Computed values

Within GGA-PBEsol, Fe substituting for Ir (Fe_Ir) in UIr3B2 in #191 (1 out of 18) (remark: doubtful) is found to have a density of states N(E) averaged over approximately E_F ± 0.4 eV of 1.100 states/eV per atom, an electron spin polarization in an energy window around E_F of 62.60 %, a total magnetic moment per cell of 11.09 μB and a maximum local spin moment of 1.857 μB.